Simulation summary

formula  space group  case  method  remark  formation energy [eV]
K2SrCd2O4  C2/m  neutral O self-interstitial, 27-atom cell, from the pure elements  LDA  doubtful: it includes the strain energy of another functional's geometry  -0.20